Simulation summary

[r²SCAN+rVV10] SrGeO₄H₂ [Cc, no. 9]: magnetization M = 0.00 μB/atom
[r2SCAN] Mn₂Na₃O₄ [C2, no. 5] (remark: the magnetic order is undecided): magnetization M = 0.11 μB/atom
[r2SCAN] rutile-type MnF₂: mass density = 3.96 g/cm^3, formation energy with respect to competing phases = -248 meV/atom, crystal binding energy relative to isolated atoms = 4.55 eV per atom; vs measured: density 3.98 g/cm³ (single crystal), cohesive energy 4.44 eV per atom (heats of formation)
[r²SCAN+rVV10] Ni₂KP₂ [C2/m, no. 12]: enthalpy of formation = -0.58 eV per atom
[r2SCAN] IrAgF₇ [C2/m, no. 12]: mass density = 4.35 g/cm^3, formation energy with respect to competing phases = 54 meV/atom, crystal binding energy relative to isolated atoms = 3.31 eV per atom
[r2SCAN] ZnNiC₂N₂ [P4̄m2, no. 115]: calculated VBM–CBM gap = 0.00 eV
[r²SCAN+U] GaFe₃O₆ [Pna2₁, no. 33]: enthalpy of formation = -1.81 eV per atom
[r²SCAN+rVV10] AlEuBS₄ [I222, no. 23]: atomic volume = 20.5 Å³/atom